Calculated properties

1. MgCu2-type Ni₂Sc: LDA (VWN) density of states within about 0.2 eV of the Fermi level 0.724 states/eV per atom
2. B₁₂Ta (Fm3̄m, cubic): DFT-r2SCAN calculated band gap 0.00 eV